DFT results

| Formula | Symmetry | Theory | low-frequency dielectric constant |
|---|---|---|---|
| Ba₃Fe₂Ge₄O₁₄ | C2, monoclinic | r2SCAN+U and HSE06 | 13.0 |
| Cu₂MgSiS₄ | I4̄2m, tetragonal | r²SCAN | 8.2 |
| SmOF | Pnma | r²SCAN | 15.7 |
| silver copper sulfide | Pnma, orthorhombic | r²SCAN | 16.0 |